First-principles data

| Formula | Space group | System | Theory | Remark | Result |
|---|---|---|---|---|---|
| TiO2 | #136 | rutile-type, pulled along [110] with all other stress components at zero | r2SCAN | past the first instability in r2SCAN | strain energy (at 13.8% tensile strain) 174.8 meV/atom; strain energy (at 15% tensile strain) 199.1 meV/atom; strain energy (at 17.5% tensile strain) 247.4 meV/atom; strain energy (at 20% tensile strain) 294.6 meV/atom |
| InP | #186 | WZ, [10-10] tension, other σij = 0 | r2SCAN | - | strain energy (at 15% tensile strain) 147.2 meV/atom; strain energy (at 17.5% tensile strain) 191.8 meV/atom; strain energy (at 18.4% tensile strain) 207.3 meV/atom; strain energy (at 20% tensile strain) 237.3 meV/atom; strain energy (at 22.5% tensile strain) 279.8 meV/atom |
| RhSi | #198 | B20 structure, shear plane (001), shear direction [110], other stress components held at zero | r2SCAN | - | strain energy (at 20.1% shear strain) 145.7 meV/atom; strain energy (at 21% shear strain) 156.5 meV/atom; strain energy (at 21.9% shear strain) 167.5 meV/atom; strain energy (at 22.8% shear strain) 178.0 meV/atom; strain energy (at 24.5% shear strain) 197.6 meV/atom |
| Mo3Al | #223 | Cr3Si-type, (001)[110] shear, other stress components relaxed | r2SCAN | - | strain energy (at 21% shear strain) 214.2 meV/atom; strain energy (at 24.5% shear strain) 282.7 meV/atom; strain energy (at 28% shear strain) 356.2 meV/atom; strain energy (at 31.5% shear strain) 432.1 meV/atom; strain energy (at 35% shear strain) 508.1 meV/atom; strain energy (at 38.5% shear strain) 580.6 meV/atom |
| Fe | Im-3m | in tension along [110], other stresses relaxed | PBEsol | - | strain energy (at 1% tensile strain) 1.0 meV/atom; strain energy (at 2.5% tensile strain) 6.1 meV/atom; strain energy (at 5% tensile strain) 23.1 meV/atom; strain energy (at 7.5% tensile strain) 48.9 meV/atom; strain energy (at 10% tensile strain) 82.8 meV/atom; strain energy (at 12.5% tensile strain) 123.9 meV/atom |
| ZnS | #216 | under uniaxial tension along [100], all other stress components relaxed | r2SCAN | past the first instability in r2SCAN | strain energy (at 47.5% tensile strain) 910.1 meV/atom; strain energy (at 50% tensile strain) 992.6 meV/atom; strain energy (at 52.5% tensile strain) 1075.1 meV/atom; strain energy (at 55% tensile strain) 1156.3 meV/atom; strain energy (at 57.5% tensile strain) 1234.7 meV/atom |
| AlN | #186 | ordered alloy with carbon at a site fraction x = 1/8 on the aluminum sublattice, wurtzite structure, neutral Al7CN8 supercell, space group Cm, sheared on (10-10) along [-12-10], all other stress components relaxed | r2SCAN | the cell distorts with no load, and only one orientation of that was followed | strain energy (at 19% shear strain) 102.2 meV/atom; strain energy (at 21% shear strain) 120.3 meV/atom; strain energy (at 24.5% shear strain) 139.5 meV/atom |
| Be | #194 | sheared along [-12-10] on (10-10), cell otherwise free to relax | r2SCAN | - | strain energy (at 1.4% shear strain) 0.7 meV/atom; strain energy (at 3.5% shear strain) 4.4 meV/atom; strain energy (at 7% shear strain) 17.1 meV/atom; strain energy (at 10.5% shear strain) 36.5 meV/atom; strain energy (at 12.2% shear strain) 48.0 meV/atom; strain energy (at 14% shear strain) 60.2 meV/atom |
| SiC | #216 | uniaxial strain εzz, z ⊥ (100), εxx = εyy = εxy = 0 | r2SCAN | - | strain energy (at 18% tensile strain) 393.8 meV/atom; strain energy (at 21% tensile strain) 525.4 meV/atom; strain energy (at 24% tensile strain) 671.8 meV/atom; strain energy (at 27% tensile strain) 831.2 meV/atom; strain energy (at 30% tensile strain) 1001.8 meV/atom |
| NiAl3 | #62 | cementite-type, c < a < b, (110) plane sheared toward [001], other stresses relaxed | r2SCAN | - | strain energy (at 1.4% shear strain) 0.7 meV/atom; strain energy (at 3.5% shear strain) 4.6 meV/atom; strain energy (at 7% shear strain) 17.9 meV/atom; strain energy (at 8.8% shear strain) 27.2 meV/atom; strain energy (at 10.5% shear strain) 38.0 meV/atom; strain energy (at 12.2% shear strain) 50.1 meV/atom |
| RuSi | #221 | under uniaxial tension along [221], all other stress components relaxed | r2SCAN | past the first instability in r2SCAN | strain energy (at 22.5% tensile strain) 268.4 meV/atom; strain energy (at 25% tensile strain) 307.3 meV/atom; strain energy (at 27.5% tensile strain) 345.4 meV/atom; strain energy (at 30% tensile strain) 382.5 meV/atom |